DFT results

InSnF5 (space group Immm) | SevenNet-0 (machine-learned potential) | energy of formation -2.27 eV/atom